Formula & System & Method & Remark & Result \\
\hline
amorphous indium gallium oxide with an atomic In:Ga ratio of 2:1 & O atom (bonded to 3 In; 2.48 Å from the defect) at interstitial H (charge -1; as H on metal; nearest metals In at 1.8 Å, In at 1.9 Å, In at 2.9 Å, In at 3.0 Å and Ga at 3.7 Å) & r²SCAN & such values missed their lab check; a learned potential made the glass; usually not the lowest form at this charge & C_Q(¹⁷O) 4.72 MHz; quadrupolar asymmetry 0.83 \\
amorphous In-Zn oxide (In:Zn = 1:3) & O atom (bonded to 2 In and 2 Zn; 3.14 Å from the defect) at an O vacancy (charge 0; the missing O was bonded to 4 Zn; nearest metals Zn at 1.6 Å, Zn at 1.8 Å, Zn at 1.9 Å, Zn at 2.1 Å and Zn at 3.5 Å) & LAK on r²SCAN geometries & such values missed their lab check; a learned potential made the glass & C_Q(¹⁷O) 2.66 MHz \\
amorphous In-Ga-Zn oxide (In:Ga:Zn = 3:1:1) & O atom (bonded to 1 In, 1 Ga and 2 Zn at 1.87 to 2.27 Å), defect-free, quenched sample 5 & r²SCAN with semicore states & such values missed their lab check; a learned potential made the glass & C_Q(¹⁷O) 2.48 MHz \\
amorphous gallium zinc oxide with an atomic Ga:Zn ratio of 2:1 & O atom (bonded to 2 Ga and 1 Zn; 2.78 Å from the defect) at an O vacancy holding one H (charge +1; as H on metal; the missing O was bonded to 3 Ga; nearest metals Ga at 1.8 Å, Ga at 1.9 Å, Ga at 2.9 Å, Ga at 3.5 Å and Zn at 3.5 Å) & HSE06 on r²SCAN geometries & such values missed their lab check; a learned potential made the glass & C_Q(¹⁷O) 5.30 MHz \\
a-In–Ga–Zn–O with cation ratio In:Ga:Zn = 1:1:4 & O atom (neighbours Zn at 1.88 Å (which has 4 O), Zn at 2.01 Å (4 O), In at 2.17 Å (4 O), In at 2.38 Å (4 O); 2.62 Å from the defect) at an O vacancy holding one H (charge -1; as H on metal; the missing O was bonded to 1 In, 1 Ga and 2 Zn; nearest metals Ga at 1.9 Å, Zn at 2.1 Å, In at 2.4 Å, Zn at 2.6 Å and In at 3.3 Å) & r²SCAN & such values missed their lab check; a learned potential made the glass; it may ionize in a larger cell; metals trap two of the electrons, and in HSE06 such forms are almost never as stable as charge +1 & C_Q(¹⁷O) -1.91 MHz; quadrupolar asymmetry 0.82 \\
a-In–Ga–Zn–O with cation ratio In:Ga:Zn = 1:4:1 & O atom (bonded to 1 In, 2 Ga and 1 Zn; 3.83 Å from the defect) at an O vacancy holding two H (charge +2; as one H on metal and a hydroxyl; the missing O was bonded to 1 In, 1 Ga and 1 Zn; nearest metals Ga at 2.1 Å, Zn at 2.2 Å, In at 2.7 Å, Ga at 2.8 Å and Zn at 3.1 Å) & r²SCAN & such values missed their lab check; a learned potential made the glass & C_Q(¹⁷O) 2.56 MHz; quadrupolar asymmetry 0.65 \\
amorphous In-Ga-Zn oxide (In:Ga:Zn = 3:2:1) & O atom (bonded to 2 In, 1 Ga and 1 Zn at 1.91 to 2.23 Å), defect-free, quenched sample 7 & r²SCAN with semicore states & such values missed their lab check; a learned potential made the glass & C_Q(¹⁷O) -1.24 MHz \\
a-In–Ga–Zn–O with cation ratio In:Ga:Zn = 2:3:1 & O atom (bonded to 1 In, 2 Ga and 1 Zn; 3.43 Å from the defect) at an O vacancy (charge 0; the missing O was bonded to 2 In and 2 Ga; nearest metals Ga at 1.6 Å, In at 2.0 Å, In at 2.2 Å, Ga at 2.2 Å and Zn at 3.5 Å) & LAK on r²SCAN geometries & such values missed their lab check; a learned potential made the glass & C_Q(¹⁷O) -2.69 MHz \\
amorphous indium gallium oxide with an atomic In:Ga ratio of 1:1 & O atom (bonded to 1 In and 2 Ga; 3.01 Å from the defect) at an O vacancy (charge 0; the missing O was bonded to 1 In and 2 Ga; nearest metals Ga at 1.5 Å, Ga at 1.7 Å, In at 2.3 Å, In at 3.5 Å and In at 3.6 Å) & LAK on r²SCAN geometries & such values missed their lab check; a learned potential made the glass & C_Q(¹⁷O) 5.46 MHz \\
amorphous indium zinc oxide with an atomic In:Zn ratio of 5:1 & O atom (bonded to 3 In and 1 Zn; 3.11 Å from the defect) at an O vacancy holding one H (charge +1; as H on metal; the missing O was bonded to 3 In; nearest metals In at 1.9 Å, In at 2.0 Å, In at 2.1 Å, Zn at 3.5 Å and In at 3.5 Å) & LAK on r²SCAN geometries & such values missed their lab check; a learned potential made the glass & C_Q(¹⁷O) 1.00 MHz \\
amorphous form of Ga$_2$O$_3$ & O atom (bonded to 3 Ga; 3.49 Å from the defect) (the lower in coupling of 2 such) at interstitial H (charge -1; as H on metal; nearest metals Ga at 1.7 Å, Ga at 1.9 Å, Ga at 2.8 Å, Ga at 3.2 Å and Ga at 3.3 Å) & r²SCAN & such values missed their lab check; a learned potential made the glass; usually not the lowest form at this charge & C_Q(¹⁷O) 4.00 MHz; quadrupolar asymmetry 0.61 \\
a-In–Ga–Zn–O with cation ratio In:Ga:Zn = 4:1:1 & O atom (neighbours In at 2.07 Å (which has 5 O), In at 2.14 Å (4 O), In at 2.20 Å (6 O); 2.36 Å from the defect) at an O vacancy (charge +2; the missing O was bonded to 4 In; nearest metals In at 2.2 Å, In at 2.5 Å, In at 2.5 Å, In at 2.6 Å and In at 3.1 Å) & HSE06 on r²SCAN geometries & such values missed their lab check; a learned potential made the glass & C_Q(¹⁷O) 3.82 MHz; quadrupolar asymmetry 0.58 \\
a-In–Ga–Zn–O with cation ratio In:Ga:Zn = 2:1:3 & O atom (bonded to 2 In and 2 Zn; 2.93 Å from the defect) at an O vacancy holding one H (charge +1; as H on metal; the missing O was bonded to 1 In, 1 Ga and 1 Zn; nearest metals Zn at 1.9 Å, In at 2.2 Å, In at 3.0 Å, Zn at 3.1 Å and Zn at 3.1 Å) & r²SCAN & such values missed their lab check; a learned potential made the glass; includes a lasting rearrangement of the glass & C_Q(¹⁷O) 3.11 MHz; quadrupolar asymmetry 0.83 \\
amorphous In-Ga-Zn oxide (In:Ga:Zn = 1:3:6) & O atom (bonded to 1 Ga and 3 Zn; 2.93 Å from the defect) at an O vacancy with one H 3.7 Å away (charge -1; as H on metal; the missing O was bonded to 1 Ga and 3 Zn; the metals nearest to the vacant site are Ga at 1.3 Å, Ga at 1.7 Å, Zn at 2.3 Å, Zn at 3.3 Å and Zn at 3.4 Å) & HSE06 on r²SCAN geometries & such values missed their lab check; a learned potential made the glass; metals trap two of the electrons, and in HSE06 such forms are almost never as stable as charge +1 & C_Q(¹⁷O) -2.66 MHz \\
amorphous gallium zinc oxide with an atomic Ga:Zn ratio of 1:5 & O atom (bonded to 4 Zn; 3.14 Å from the defect) at interstitial H (charge +1; as a hydroxyl; nearest metals Zn at 2.3 Å, Zn at 2.4 Å, Zn at 2.4 Å, Ga at 2.6 Å and Zn at 3.1 Å) & HSE06 on r²SCAN geometries & such values missed their lab check; a learned potential made the glass; includes a lasting rearrangement of the glass & C_Q(¹⁷O) 1.05 MHz \\
amorphous InGaZnO4 of low density (4.75 g/cm³) & O atom (bonded to 2 In and 1 Ga; 3.44 Å from the defect) at an O vacancy (charge +2; the missing O was bonded to 2 Ga and 2 Zn; nearest metals Ga at 1.7 Å, Zn at 2.1 Å, Ga at 2.5 Å, Zn at 2.7 Å and Ga at 3.1 Å) & r²SCAN & such values missed their lab check; a learned potential made the glass; includes a lasting rearrangement of the glass & C_Q(¹⁷O) -5.29 MHz; quadrupolar asymmetry 0.61 \\
amorphous indium zinc oxide with an atomic In:Zn ratio of 1:2 & O atom (bonded to 3 In and 1 Zn; 2.95 Å from the defect) at interstitial H (charge -1; as a hydroxyl; nearest metals In at 2.5 Å, In at 2.6 Å, In at 2.8 Å, In at 2.9 Å and In at 3.3 Å) & r²SCAN & such values missed their lab check; a learned potential made the glass; metals trap two of the electrons, and in HSE06 such forms are almost never as stable as charge +1; includes a lasting rearrangement of the glass & C_Q(¹⁷O) -2.09 MHz; quadrupolar asymmetry 0.51 \\
amorphous gallium zinc oxide with an atomic Ga:Zn ratio of 1:2 & O atom (bonded to 1 Ga and 3 Zn; 2.67 Å from the defect) at an O vacancy holding one H (charge -1; as H on metal; the missing O was bonded to 4 Zn; nearest metals Zn at 1.8 Å, Zn at 1.8 Å, Zn at 2.0 Å, Zn at 2.2 Å and Ga at 3.1 Å) & LAK on r²SCAN geometries & such values missed their lab check; a learned potential made the glass; it may ionize in a larger cell; metals trap two of the electrons, and in HSE06 such forms are almost never as stable as charge +1 & C_Q(¹⁷O) -4.10 MHz \\
amorphous indium gallium oxide with an atomic In:Ga ratio of 1:5 & O atom (bonded to 1 In and 2 Ga; 3.37 Å from the defect) at an O vacancy (charge +2; the missing O was bonded to 1 In and 2 Ga; nearest metals Ga at 2.5 Å, In at 2.7 Å, In at 3.4 Å, Ga at 3.6 Å and Ga at 3.7 Å) & r²SCAN & such values missed their lab check; a learned potential made the glass; includes a lasting rearrangement of the glass & C_Q(¹⁷O) 5.27 MHz; quadrupolar asymmetry 0.48 \\
amorphous indium zinc oxide with an atomic In:Zn ratio of 2:1 & O atom (bonded to 3 In and 1 Zn at 2.09 to 2.46 Å), sample 7, generated by quenching, no defect introduced & r²SCAN with semicore states & such values missed their lab check; a learned potential made the glass & C_Q(¹⁷O) 2.34 MHz \\
a-In–Ga–Zn–O with cation ratio In:Ga:Zn = 1:2:1 & O atom (bonded to 1 Ga and 3 Zn; 3.15 Å from the defect) at an O vacancy (charge +2; the missing O was bonded to 2 Ga and 1 Zn; nearest metals Ga at 1.9 Å, Zn at 2.3 Å, Ga at 2.6 Å, Zn at 3.2 Å and Zn at 3.2 Å) & LAK on r²SCAN geometries & such values missed their lab check; a learned potential made the glass; the sign means little, as η is near 1 & C_Q(¹⁷O) -2.64 MHz \\
amorphous gallium zinc oxide with an atomic Ga:Zn ratio of 5:1 & O atom (bonded to 3 Ga; 2.67 Å from the defect) (the lower in coupling of 2 such) at an O vacancy holding two H (charge +2; as one H on metal and a hydroxyl; the missing O was bonded to 3 Ga; nearest metals Ga at 1.8 Å, Ga at 1.8 Å, Ga at 2.5 Å, Ga at 3.3 Å and Ga at 3.4 Å) & HSE06 on r²SCAN geometries & such values missed their lab check; a learned potential made the glass; the sign means little, as η is near 1 & C_Q(¹⁷O) -3.61 MHz \\
amorphous form of In$_2$O$_3$ & O atom (bonded to 4 In; 3.76 Å from the defect) at an O vacancy holding two H (charge +2; as one H on metal and a hydroxyl; the missing O was bonded to 3 In; nearest metals In at 2.2 Å, In at 2.3 Å, In at 2.4 Å, In at 3.2 Å and In at 3.2 Å) & HSE06 on r²SCAN geometries & such values missed their lab check; a learned potential made the glass & C_Q(¹⁷O) -2.19 MHz \\
amorphous In-Ga-Zn oxide (In:Ga:Zn = 10:1:1) & O atom (bonded to 4 In; 3.77 Å from the defect) (the lower in coupling of 2 such) at an O vacancy with one H 3.3 Å away (charge -1; as H on metal; the missing O was bonded to 2 Ga and 1 Zn; the metals nearest to the vacant site are Ga at 1.6 Å, In at 2.0 Å, Ga at 2.2 Å, Zn at 3.3 Å and In at 3.7 Å) & r²SCAN & such values missed their lab check; a learned potential made the glass; it may ionize in a larger cell; metals trap two of the electrons, and in HSE06 such forms are almost never as stable as charge +1; includes a lasting rearrangement of the glass & C_Q(¹⁷O) -2.82 MHz; quadrupolar asymmetry 0.87 \\